With r²SCAN, we obtain for Sc5Cr2C7 [Cmmm] a largest spin magnetic moment in an atom-centered sphere of 0.90 μB.

Calculations on YbMn4Al8 [I4/mmm] with r²SCAN yield a largest spin magnetic moment in an atom-centered sphere of 2.78 μB and a min E(other magnetic orders) − min E(altermagnetic orders) of -62 meV per magnetic atom.

Calculations on Sc4CuIn3 [P4/mmm] with r²SCAN yield a largest spin magnetic moment in an atom-centered sphere of 0.37 μB.

Calculations on Co₂MoAl [P4/mmm, no. 123] with r²SCAN yield a largest spin magnetic moment in an atom-centered sphere of 1.21 μB.

With r²SCAN+rVV10, we obtain for BaMg₂MnTe₄ [Cmcm, no. 63] a largest spin magnetic moment in an atom-centered sphere of 4.19 μB.

Calculations on VMn₂Pd₆ [Fmmm, no. 69] with r²SCAN yield a largest spin magnetic moment in an atom-centered sphere of 3.99 μB.

Calculations on Sc₅Ga [Cmmm, no. 65] with r²SCAN yield a largest spin magnetic moment in an atom-centered sphere of 0.43 μB.

Calculations on Tl5PuTe4 [C2/m] with r²SCAN+rVV10 yield a largest spin magnetic moment in an atom-centered sphere of 4.99 μB.

Calculations on K₂La₂IrO₇ [R3̄c, no. 167] with r²SCAN yield a largest spin magnetic moment in an atom-centered sphere of 1.16 μB and a min E(other magnetic orders) − min E(altermagnetic orders) of -15 meV per magnetic atom.

Calculations on Sc₂FeAuC [P4/mmm, no. 123] with r²SCAN yield a largest spin magnetic moment in an atom-centered sphere of 2.01 μB.

With r²SCAN+U, we obtain for Sr₃FeTa₂O₉ [C2/m, no. 12] a largest spin magnetic moment in an atom-centered sphere of 3.46 μB.

Calculations on GdYO₃ [Pnma, no. 62] with r²SCAN yield a largest spin magnetic moment in an atom-centered sphere of 6.82 μB, a mean spin splitting ⟨ΔEs⟩ of the filled bands (topmost 1 eV) of 0.017 eV, an average spin splitting within 1 eV above the conduction band minimum of 0.009 eV and a min E(other magnetic orders) − min E(altermagnetic orders) of 0.1 meV per magnetic atom.

With r²SCAN+U+rVV10, we obtain for Tl₂VIBr₅ [Imm2, no. 44] a largest spin magnetic moment in an atom-centered sphere of 1.10 μB.

With r²SCAN, we obtain for FeCuAl₂ [P4/mmm, no. 123] a largest spin magnetic moment in an atom-centered sphere of 1.95 μB.

With r²SCAN, we obtain for Ti2PtAu [P4/mmm] a largest spin magnetic moment in an atom-centered sphere of 0.72 μB.

With r²SCAN, we obtain for Cr₅Ir₆Ga [Immm, no. 71] a largest spin magnetic moment in an atom-centered sphere of 2.66 μB.